Task: estimate the Meep, on r2SCAN+U with the gap of HSE06 result for Ti4O6NF (Cm).
Answer: WGP ER (λ = 248 nm) 38.4 dB and WGP transmission T (λ = 248 nm) 36 %

Task: estimate the Meep, on r2SCAN result for K3BaTa4O12 (Im-3m).
Answer: WGP ER (λ = 248 nm) 18.8 dB and WGP transmission T (λ = 248 nm) 55 %

Task: estimate the an index that was given by hand result for ZnIn2Se4 (I-4) (gap: HSE06, wavelength: 248, period: 100, width: 30, height: 150) (remark: with an index that was given by hand).
Answer: WGP ER (λ = 248 nm) 63.6 dB, WGP transmission T (λ = 248 nm) 41 %, n_film(248 nm) 2.76 and 248 nm k value of the film 1.59

Task: estimate the Meep, on r2SCAN result for the magnesium titanium nitride MgTi2N3 (P-3m1).
Answer: WGP ER (λ = 248 nm) 50.1 dB and WGP transmission T (λ = 248 nm) 39 %